Calculated properties

We ran DFT-PBEsol on rock salt GaN with Li on 4.17% of the cation sites and Zr on 8.33% of the cation sites (stress-free, one quasi-random Ga42Zr4Li2N48 cell) (remark: the same calculation in r2SCAN+rVV10 missed its lab check) and found that its ΔE relative to wurtzite is 634.4 meV per formula unit.
We ran DFT-PBEsol on zinc blende Al0.75Sc0.25N with Ge on 6.25% of the cation sites and compensating vacancies on 2.08% of the cation sites (stress-free, one quasi-random Al32Sc12Ge3N48 cell) (remark: not checked against measurements) and found that its ΔE relative to wurtzite is 93.8 meV per formula unit.
When Y-doped zinc-blende Zn₀.₆₇Mg₀.₃₃O (8.33% of cation sites) with 4.17% compensating cation vacancies (unstressed, disorder represented by a single Zn₂₆Mg₁₆Y₄O₄₈ quasirandom cell) is calculated with DFT (LDA) (remark: not checked against measurements), the ΔE relative to wurtzite is 25.3 meV per formula unit.
We ran DFT (LDA) on Ti-doped zinc-blende Al₀.₆₇Sc₀.₃₃N (6.25% of cation sites) with 2.08% compensating cation vacancies (unstressed, disorder represented by a single Al₂₈Sc₁₆Ti₃N₄₈ quasirandom cell) (remark: not checked against measurements) and found that its ΔE relative to wurtzite is 133.1 meV per formula unit.